double perovskite Sc2MnNiO6, (010) facet, 8.0 Å thick / r²SCAN+rVV10 (remark: not the ground state) / ionization potential (IP) 5.87 eV
WCr2, (001)-oriented slab, around 13 Å in thickness / DFT (LDA) / density of states within about 0.2 eV of the Fermi energy 0.940 states/eV per atom / degree of spin polarisation around EF -10.69 % / largest single-site spin moment (m_max) 1.601 μB